Calculated properties

Q: What does r²SCAN give for Sr2ZrO4 (Pbam) (300 K)?
A: The lattice thermal conductivity is 6.6 W/(m K), the isotopically pure lattice thermal conductivity is 6.6 W/(m K), the lattice thermal conductivity in 100 nm grains is 4.6 W/(m K), the lattice thermal diffusivity is 2.9 mm²/s, the isochoric heat capacity is 2.30 MJ/(m³ K) and the heat capacity weighted anharmonic linewidth percent of frequency is 3.1.

Task: estimate the r²SCAN result for Li8PuO6 (R-3) (at 300 K).
Answer: lattice thermal conductivity (a) 3.5 W/(m K), lattice thermal conductivity (b) 3.5 W/(m K) and lattice thermal conductivity (c) 3.5 W/(m K)